Computed values

CsK2HSe2O8 (Cm); AM05 (remark: doubtful: it includes the strain energy of another functional's geometry); energy of mixing from Cs3HSe2O8 and K3HSe2O8 in the C2/m structure: 8.318 meV/atom
Co2Pd3Ni4 (C2/m), (001) surface, 11.0 Å film; PBEsol+DMFT; largest lasting moment of a d shell in the paramagnet: 1.808 μB; largest instantaneous moment of a d shell: 1.952 μB
OsCd2C6N6 (P-31m), S substitutional on N (S_N), 1 out of 18; AM05; calculated widest gap near the Fermi level: 1.860 eV; calculated gap between filled and empty levels: 0.192 eV
cadmium cyanamide (11-20) (R-3m), thickness t = 15.9 Å; r2SCAN+D3(BJ); electron affinity: 2.50 eV